First-principles data

scalar-relativistic Hartree-Fock gives an isolated neutral As–Zr atom pair (lowest electronic state found, relative to the separate atoms) (remark: not checked against measurements) an interaction energy at a separation of 0.3 Å of 8403.6 eV, an interaction energy at a separation of 0.35 Å of 5681.4 eV, an interaction energy at a separation of 0.4 Å of 3927.8 eV, an interaction energy at a separation of 0.45 Å of 2819.5 eV, an interaction energy at a separation of 0.5 Å of 2096.2 eV and an interaction energy at a separation of 0.6 Å of 1122.3 eV.